Calculated properties

Calculations on the Ga1 P1 Sb1 Sr2(010) surface (P21/m, monoclinic) (8.8 Å thick layer) with HSE12 yield a calculated bandgap energy of 1.38 eV. With DFT-PBEsol, we obtain for the Au1 Cl2 K1(010) surface (C2/m, monoclinic) (14.8 Å thick layer) a calculated bandgap energy of 3.46 eV.